Formula, Case, Functional, Remark, Mixing energy relative to isostructural Sb2S3 and Sb2Se3 sheets [meV atom⁻¹]
S1 Sb2 Se2, 2D sheet, PBEsol+D3(BJ), doubtful: it includes the strain energy of another functional's geometry, -0.130
ordered Sb2Se2.5S0.5, 2D sheet, PBEsol+D3(BJ), doubtful: it includes the strain energy of another functional's geometry, -5.273
S2 Sb2 Se1, 2D sheet, DFT (LDA), -, 2.926